| formula | system | theory | remark | Mo 3d5/2 core-level binding energy relative to EF (calibrated against one experimental peak) [eV] | ΔEB(Mo 3d5/2) relative to the substrate line [eV] | Mo 3d5/2 BE shift from the substrate line (initial-state part only) [eV] | final-state component of the Mo 3d5/2 CLS (referenced to the substrate line) [eV] |
|---|---|---|---|---|---|---|---|
| bare (110)-oriented molybdenum surface | surface Mo atom (bonded to H and 10 Mo, and to C of the adsorbate; level with the adsorbate-free surface's top heavy atom) beside reacted thiophene (rearranged), 0.89 nm⁻² coverage | r²SCAN ΔSCF on r²SCAN+rVV10 geometries | its lab check passed, but had no case like this; other products may be lower | 227.86 | -0.04 | 0.05 | -0.09 |